DFT results

Formula & Space group & System & Method & Remark & Result & measured \\
\hline
monoclinic YCuSi3(100) & P2/m, #10 & 7.9 Å thin film & GGA-PBEsol & - & density of states within about 0.2 eV of the Fermi level 0.324 states/eV per atom & - \\
tetragonal CdHgS2(100) & P-4m2, #115 & 10.4 Å thin film & HISS & doubtful: it includes the strain energy of another functional's geometry & surface energy 0.35 J/m2 & - \\
tetragonal MgY5Sc4 & P4/mmm, #123 & V_Y^{×} defect (site 3 of 3), relative to the pure elements, supercell of 40 atoms & MACE-MPA-0 (machine-learned potential) & - & formation energy 1.71 eV & - \\
KCN & Pmmn & (001) surface, 10.5 Å film & N12-SX & doubtful: it includes the strain energy of another functional's geometry & surface energy 0.30 J/m2 & - \\
monoclinic MgZn5STe2Se3 & Pm, #6 & - & B1WC & doubtful: it includes the strain energy of another functional's geometry & energy of mixing from MgZn5SSe5 and MgZn5STe5 in the Pm structure 3.114 meV/atom & - \\
rhombohedral Ir2Pd3(10-11) & R-3m, #166 & 9.4 Å thin film & HSE & - & calculated band gap 0.00 eV & - \\
tetragonal Ba2PdCu3Sb4 & P-4m2, #115 & V_Cu^{×} defect (4-fold site), relative to the pure elements, supercell of 30 atoms & PET-OMat-S (machine-learned potential) & - & formation energy 0.28 eV & - \\
monoclinic WMo3S2Te6 & Pm, #6 & V_Te^{×} defect (site 1 of 6), 24-atom supercell & r²SCAN+D3(BJ) & - & density of states within about 0.4 eV of the Fermi level 0.371 states/eV per atom & - \\
TiNb & P4/nmm & (110) surface, 6.9 Å film & r²SCAN & - & mean distance to the nearest neighbour 2.693 Å; distance between the film's outermost nuclei 4.551 Å; shortest distance between two atoms 2.653 Å & - \\
tetragonal Ca2PdNi3As4 & P-4m2, #115 & V_Ca^{×} defect, 30-atom supercell & HSE & - & density of states within about 0.4 eV of the Fermi level 0.446 states/eV per atom & - \\
hexagonal Ba3As2P & P-62m, #189 & H_i^{×} defect, 36-atom supercell & r²SCAN & - & calculated widest gap near the Fermi level 0.591 eV; calculated gap between filled and empty levels 0.000 eV & - \\
trigonal dizirconium carbide (Zr2C) & P-3m1, #164 & Zr_i^{×} defect, 27-site supercell, μ_C at the C-rich limit & GGA-PBEsol & - & formation energy 5.87 eV & - \\
tetragonal Ti4PdAu & P4/mmm, #123 & - & HISS & - & density of states within about 0.4 eV of the Fermi level 0.419 states/eV per atom & - \\
V7W2Mo2 & C2/m & (001) surface, 5.7 Å film & PET-OMat-S (machine-learned potential) & - & surface energy 2.91 J/m2 & - \\
monoclinic LaScTl2Se4 & P2/m, #10 & Zn_Tl defect (site 2 of 2), 1-in-8 replacement & HSE & - & calculated widest gap near the Fermi level 0.740 eV; calculated gap between filled and empty levels 0.657 eV; net spin moment of the cell 1 μB; largest spin moment on one atom 0.245 μB & - \\
Co2GaAl & - & (110) slab, around 8 angstroms thick, outermost aluminum swapped out for manganese & HSE & doubtful & work function 4.68 eV & - \\
damiaoite (PtIn2) & - & Pb_In defect, 1-in-16 replacement & r²SCAN & - & substitution energy 0.69 eV & - \\
triclinic NbWS4 & P1, #1 & V_Nb^{×} defect, 36-atom supercell & GFN1-xTB (tight binding) & doubtful: this method may have relaxed the cell to another structure than the given one & density of states within about 0.4 eV of the Fermi level 0.556 states/eV per atom & - \\
orthorhombic RbK2I3(100) & Immm, #71 & 10.0 Å thin film & r²SCAN & - & ionization potential 5.57 eV & - \\
tetragonal CoGa4Al & I4/mcm, #140 & - & LDA & - & density of states within about 0.4 eV of the Fermi level 0.390 states/eV per atom & - \\
orthorhombic Zr4RuN2 & Cmcm, #63 & S_N defect, 1-in-8 replacement & PET-MAD-S 1.6 (machine-learned potential) & - & substitution energy 0.96 eV & - \\
Ag2GeS2Se & Cmc21 & (100) surface, 11.8 Å film & GGA-PBEsol & - & electron affinity 4.35 eV & - \\
Cd3Zn2S3Se2 & Imm2 & (100) surface, 8.1 Å film & HISS & - & electron affinity 3.72 eV & - \\
chalcopyrite-type CuPN2 & - & Hf_Cu defect, 1-in-10 replacement & HSE & doubtful: the moment doesn't fit the electron count, so bands are partly filled on this k-mesh & calculated widest gap near the Fermi level 2.071 eV; calculated gap between filled and empty levels 0.000 eV; net spin moment of the cell 2.75 μB; largest spin moment on one atom 1.179 μB & - \\
orthorhombic K2SiF2Br2Cl2 & Fmmm, #69 & - & HSE & - & calculated band gap 5.25 eV & - \\
tetragonal V4N3 & I4/mmm, #139 & Ti_V defect (5-fold site), 1-in-20 replacement & HSE & - & density of states within about 0.4 eV of the Fermi level 0.409 states/eV per atom & - \\
trigonal MnFe2Ni(11-20) & P3m1, #156 & 6.1 Å thin film & LDA & - & magnetic moment 2.45 μB/atom & - \\
cubic MgGa12 & Im-3, #204 & Ga_i^{×} defect, 26-atom supercell & GGA-PBEsol & - & density of states within about 0.4 eV of the Fermi level 0.364 states/eV per atom & - \\
rhombohedral CeCo12B6 & R-3m, #166 & - & GGA-PBEsol & - & lattice constant a 9.311 Å; lattice constant c 7.295 Å & a = 9.469 Å (SrNi12B6 type, 298 K) \\
Sc2AsSe & P4/mmm & neutral As-on-Se antisite, 32-atom cell & HSE & - & density of states within about 0.4 eV of the Fermi level 0.287 states/eV per atom & - \\
monoclinic Li2MgZrS4 & P2/m, #10 & - & GGA-PBEsol & - & formation energy -1.52 eV/atom & - \\
tetragonal LuSi2NbO8 & I-4, #82 & V_Si^{×} defect (site 2 of 2), 48-atom supercell & HSE & doubtful & calculated widest gap near the Fermi level 2.482 eV & - \\